First-principles data

1. monoclinic C$_4$H$_6$N$_6$S$_3$ [C2/c, no. 15]: DFT-LDA (remark: doubtful: it includes the strain energy of another functional's geometry) ΔH$_f$ -0.14 eV/atom
2. Mn4Fe3Ni [I4/mmm]: MACE-MPA-0 (machine-learned potential) ΔH$_f$ 0.05 eV/atom
3. trigonal HgMg$_7$S$_6$Se$_2$ [P3m1, no. 156]: HSE06 hybrid DFT ΔH$_f$ -1.34 eV/atom
4. tetragonal calcium tin oxide [I4/mcm, no. 140]: GAM ΔH$_f$ -1.95 eV/atom
5. cubic Pt$_7$Y [Fm$\bar{3}$m, no. 225]: r2SCAN meta-GGA ΔH$_f$ -0.51 eV/atom
6. SnGe2Si5 [Pmm2]: PET-OMAD-S (machine-learned potential) ΔH$_f$ 0.06 eV/atom
7. cubic CoCsO$_2$ [Fd$\bar{3}$m, no. 227]: DFT (PBEsol) (remark: doubtful) ΔH$_f$ -1.14 eV/atom
8. rhombohedral S$_4$Sn$_3$Zn [R$\bar{3}$m, no. 166]: DFT-LDA (remark: doubtful: it includes the strain energy of another functional's geometry) ΔH$_f$ -0.50 eV/atom